Calculated properties

[a mean-field microkinetic model on RPBE//rev-vdW-DF2 (worse than guessing on published processes)] thermal-mode ALD Ir on Ir(100) (precursor: Ir(CH2CHCH2)(CO)3, co-reactant: H2O), doses: 10 Pa for 2 s then 100 Pa for 10 s, with 5 s purges (remark: this model missed its lab check; the precursor already loosens a ligand as it lands; the model has no sink for the precursor's carbon, so any that stays limits growth; no growth of Ir, with solid C favoured; that may be false, as this functional puts deposition too far uphill; not yet steady): net GPC (Ir, 100 °C) = 0.013 atoms/nm²